Simulation summary

* Sc₃InSe₃S₃ [R3]: MACE-MPA-0 (machine-learned potential) atomic volume 23.2 Å^3/atom